First-principles data

r²SCAN+rVV10 predicts that Cu₂In₂Te₃S (C2) has an elastic shear modulus of 23 GPa and a Young's modulus (Y) of 60 GPa.